Computed values

When substitutional Si on Ni sites at the Σ11 (113)[1-10] symmetric tilt grain boundary of fluorite-type NiSi2 (substituting on the most compressed Ni site, one antisite atom per 0.72 nm²) is calculated with r2SCAN meta-GGA (remark: not checked against measurements), the solute segregation energy, referenced to a substitutional site in bulk NiSi2 (negative values favour segregation) is 0.32 eV.

When the reactant complex of the gas-phase reaction HfI4 + Si(OH)2(OSiH3)2 → Hf(OSi(OH)(OSiH3)2)I3 + HI (singlet; second reactant: a molecular model of a geminal silanol; surface modeled: silica) is calculated with r2SCAN-D4//ωB97X-D3(BJ) (remark: not checked against measurements), the ΔH(298 K) relative to separated reactants is -68.9 kJ/mol.

We ran r2SCAN+rVV10//rev-vdW-DF2 on dissociation of adsorbed Ta(CH3) into Ta(CH2)* and H* on Al-terminated Al3Ta(110) (remark: the same calculation in rev-vdW-DF2 missed its lab check; the barrier may be too low, as DFT didn't follow the whole path) and found that its forward activation barrier from the adsorbed reactant is 0.73 eV.

When O3/Pt(111) is calculated with r2SCAN+rVV10//rev-vdW-DF2 (remark: the same calculation in rev-vdW-DF2 missed its lab check), the binding energy to the surface (negative if bound) is -2.28 eV and the ΔEf [H2O(g)/H2(g) reference] is 6.98 eV.